Simulation summary

| Compound | Symmetry | Theory | Remark | ΔHf [eV atom⁻¹] | observed |
|---|---|---|---|---|---|
| intermetallic Ag3CuIn8 | C222 | PBE+D3(BJ) | - | -0.03 | - |
| rutile TiO2 | - | PBE | - | -3.04 | formation enthalpy = -945 kJ/mol, or -3.26 eV/atom (rutile, 298.15 K) |
| lithium cobalt fluoride (Li2CoF5) | C2/c | PBE+U | - | -2.73 | - |
| Ge3C | P-3m1 | r2SCAN+rVV10 | - | 0.55 | - |
| gold gallium fluoride (AuGaF4) | Cmmm | r²SCAN | doubtful: it includes the strain energy of another functional's geometry | -1.97 | - |
| CaFe2PAs | I4mm | PBEsol | - | -0.78 | - |
| Sn2Ge3SSe4 | Cm | MACE-MPA-0 (machine-learned potential) | - | -0.29 | - |
| lanthanum nickel arsenide (LaNi4As2) | P42/mnm | PBE | - | -0.58 | - |
| intermetallic NiGa4 | I4/mmm | r²SCAN | - | -0.15 | - |
| titanium zirconium germanide (TiZrGe2) | P-6m2 | LDA | - | -0.49 | - |
| bismuth manganese oxide (BiMnO3) | R3 | LDA | not the ground state; doubtful: it includes the strain energy of another functional's geometry | -1.65 | - |
| lead zirconium titanium oxide (Pb2ZrTiO6) | P4/mmm | SCAN | doubtful: it includes the strain energy of another functional's geometry | -2.61 | - |